r²SCAN+SOC gives rhombohedral Au2GeSb in R-3m (remark: doubtful: it includes the strain energy of another functional's geometry) a formation energy of 0.07 eV/atom.
MS2 predicts that tetragonal TaAu in P4/mmm has a formation energy of -0.08 eV/atom.
BEEF-vdW predicts that HfZrCo2As2 in P-4m2 has a formation energy of -0.78 eV/atom.
r²SCAN predicts that hexagonal HfTiAsP in P-6m2 has a formation energy of -1.30 eV/atom.
GGA-PBEsol gives tetragonal Ti2NbZn3 in P4/mmm a formation energy of -0.18 eV/atom.
LDA predicts that orthorhombic PbCdSn2Te3Se in Pmmm has a formation energy of -0.30 eV/atom.
LDA predicts that Al4BNSb4 in R3m has a formation energy of 0.04 eV/atom.
r²SCAN gives InGa2AlSb4 in C2/m a formation energy of 0.06 eV/atom.
SevenNet-l3i5 (machine-learned potential) predicts that trigonal Zn2Hg2Se3Te in P3m1 has a formation energy of -0.39 eV/atom.
rSCAN gives PtCuAgZn in P4mm a formation energy of -0.18 eV/atom.
r²SCAN+rVV10 gives rhombohedral Ni2PdPt3Sb6 in R-3 a formation energy of -0.37 eV/atom.
LDA predicts that HfSn2S5Se in P3m1 has a formation energy of -0.88 eV/atom.
r²SCAN gives rhombohedral LaTiAs2 in R-3m a formation energy of -1.33 eV/atom.
rev-vdW-DF2 predicts that monoclinic HfSnTe4 in C2/m has a formation energy of -0.53 eV/atom.
AM05 predicts that tetragonal Hg5Zn2S7 in I-4m2 (remark: doubtful: it includes the strain energy of another functional's geometry) has a formation energy of -0.30 eV/atom.
GGA-PBEsol predicts that ZnRuGa in Pmmm has a formation energy of -0.16 eV/atom.